BMe(CF3)(SMe), 300 °C
functional: B3LYP-D3(BJ) saddle energies with OrbMol vibrations in transition-state theory
log10 selectivity towards oxide: 0.11

methoxytris(dimethylamino)silane (200 °C)
functional: B3LYP-D3(BJ) energies with OrbMol vibrations in transition-state theory
log10 selectivity towards oxide: 9.97

GeHMe(CF)(OMe), 250 °C
functional: B3LYP-D3(BJ) saddle energies with OrbMol vibrations in transition-state theory
log10 selectivity towards oxide: 2.61

BCl3, 150 °C
functional: B3LYP-D3(BJ) saddle energies with OrbMol vibrations in transition-state theory
log10 selectivity towards oxide: -4.83

bis(dimethylamino)dimethylsilane at 280 °C
functional: B3LYP-D3(BJ) energies with OrbMol vibrations in transition-state theory
log10 selectivity towards oxide: 8.78

Ti(NHMe)4, 150 °C
functional: B3LYP-D3(BJ) energies with OrbMol vibrations in transition-state theory
log10 selectivity towards oxide: 6.19

B(C(C(F)(F)F)C(F)(F)F)(N(C)CC(F)(F)F)2, 450 °C
functional: B3LYP-D3(BJ) saddle energies with OrbMol vibrations in transition-state theory
log10 selectivity towards oxide: 2.99

GeMe2(NMe2)2, 150 °C
functional: B3LYP-D3(BJ) energies with OrbMol vibrations in transition-state theory
log10 selectivity towards oxide: 12.7

SiMe(tBu)(NMe2)2, 200 °C
functional: B3LYP-D3(BJ) energies with OrbMol vibrations in transition-state theory
log10 selectivity towards oxide: 11.3

GeH2Me(NMe2), 100 °C
functional: B3LYP-D3(BJ) saddle energies with OrbMol vibrations in transition-state theory
log10 selectivity towards oxide: 10.9